Calculations on tetragonal CuAgCdSnS₄ in No. 82 with DFT (LDA) (remark: doubtful: it includes the strain energy of another functional's geometry) yield a ΔE_mix vs. I4̄2m Cu₂CdSnS₄ and I4̄2m Ag₂CdSnS₄ of -4.076 meV per atom.